First-principles data

formula  symmetry  system  expt.  method  remark  calculated band gap [eV]
orthorhombic SrCsP  Pnma, #62  -  -  DFT (r2SCAN)  -  1.91
trigonal Al2Y6SiS14  P3, #143  -  -  DFT (r2SCAN)  -  2.85
Cr3IrN  Pm-3m  -  -  DFT (r2SCAN)  -  0.00
orthorhombic SnLa2O  Cmcm, #63  -  -  hybrid DFT (HSE06)  -  0.00
monoclinic Nb2S  C2/m, #12  -  -  r²SCAN+rVV10  -  0.00
clinohedrite (CaZnSiO4·H2O)  -  -  -  hybrid DFT (HSE06)  -  5.60
trigonal Ca4Sb2O9  P-3c1, #165  -  -  hybrid DFT (HSE06)  -  4.87
rhombohedral TeS2  R-3m, #166  -  -  evGW0  -  0.71
monoclinic CuPrS2  P21/c, #14  -  -  DFT (r2SCAN)  4f levels left out  1.36
hexagonal close-packed Zn  -  -  band gap 0 eV (a metal, no gap)  DFT (r2SCAN)  -  0.00
cubic Sn2K2O3  -  -  -  DD-RSH-CAM with spin-orbit coupling  -  2.32
orthorhombic Hf4GeC2  Cmcm, #63  -  -  r²SCAN+rVV10  -  0.00
tetragonal Be3Tc  P4/mmm, #123  non-spin-polarized  -  DFT (r2SCAN)  -  0.00
orthorhombic Ga3Tm4Si  Pmm2, #25  -  -  DFT (r2SCAN)  4f levels left out  0.00
monoclinic Nb2Sn3ZnO9  Cm, #8  -  -  DD-r²SCANH with spin-orbit coupling  -  3.04
orthorhombic SnTiO4  Pmn21, #31  -  -  hybrid DFT (HSE06)  -  3.49
tetragonal Zn2GeSe4  I-4, #82  -  -  DFT (r2SCAN)  -  1.47
tetragonal Pd7Fe5  P4/mmm, #123  -  -  DFT (r2SCAN)  -  0.00
triclinic CrIn8Mg7F40  P-1, #2  -  -  DFT (r2SCAN)  -  0.31
monoclinic Au5Ca4Ge3  Cm, #8  -  -  DFT (r2SCAN)  -  0.00
triclinic PbPt7S8O32  P-1, #2  -  -  DD-r²SCANH with spin-orbit coupling  -  4.53
langasite-type TaGa3Sr3Si2O14  -  -  -  r²SCAN+rVV10  -  4.68
orthorhombic CdLuCsTe3  Cmcm, #63  -  -  hybrid DFT (HSE06)  -  2.25
monoclinic Sr3B6O11F2  P21, #4  -  -  an optimally tuned hybrid with spin-orbit coupling  -  9.20
triclinic ordered AgCd0.5Zn1.5GaS4  P1, #1  -  -  hybrid DFT (HSE06)  -  2.71
Nb3AsTe3  P63/m  -  -  DFT-PBEsol  -  0.00
hexagonal AlYO3  P63cm, #185  -  -  hybrid DFT (HSE06)  -  5.71
tetragonal SnHgCuAgS4  I-4, #82  -  -  hybrid DFT (HSE06)  -  0.74
tetragonal Ag3SbS4  I-42m, #121  -  -  hybrid DFT (HSE06)  -  1.16
AgCuZnSiTe4  I-4  -  -  hybrid DFT (HSE06)  -  0.98
monoclinic CdCu2GeSe3S  Cm, #8  -  -  hybrid DFT (HSE06)  -  1.05
monoclinic Pb2Li2S3  C2/m, #12  -  -  r²SCAN+rVV10  -  0.93